First-principles data

Crystal, Case, Functional, Remark, Result
P-4m2 phase of GaAlAs2 with cadmium substituted for 6.25% of its gallium atoms (6.8×10²⁰ dopants per cm³), "atomically ordered alloy, neutral dopants on a regular lattice, r2SCAN cell of the dopant-free crystal, SOC off", DFT-r2SCAN, not checked against measurements, E_VBM − EF of the pure host at equal hole concentration with a homogeneous compensating background charge 0.185 eV
hydroxylated (-111) surface of monoclinic HfO2 with 2.3 terminal OH/nm² and 2.3 bridging OH/nm², "band of the Hf-O stretch of O bonded to two Hf (mixed with the antisymmetric Hf-O stretch of O bonded to four Hf; one mode per cell) at the reacting site after the step O-H* + Hf(OMe)4 → O-Hf(OMe)3* + MeOH, 1.3 nm² supercell", DFT-PBEsol, such values missed their lab check in r2SCAN+rVV10; the product may have lower forms, harmonic vibrational wavenumber ν̃ 530 1/cm
amorphous SiO2 surface with 4.1 OH groups per nm², "band of the bend of OH bonded to Si (one mode per cell) at the reacting site after the step O-H* + O-Si(nPr)Cl2* → (O)2Si(nPr)Cl* + HCl (earlier: Si(nPr)Cl3 binds at O-H and loses Cl as HCl), 1.5 nm² supercell", rev-vdW-DF2, "such values missed their lab check in r2SCAN+rVV10; one small patch, and a learned potential made the glass; the product may have lower forms", harmonic vibrational wavenumber ν̃ 869 1/cm
a shorted capacitor of polar (Pca21) Hf0.5Zr0.5O2 (001) between Rh(111) electrodes, "8 cation planes thick, ordered alloy, fcc Rh strained to fit the film, abrupt single-domain model, polarization counted from cubic fluorite", RPBE on r2SCAN+rVV10 geometries, not checked against measurements; the electrode is strained by up to 5.4%, out-of-plane electric field E_film (negative if opposed to the polarization P) 3.1 MV/cm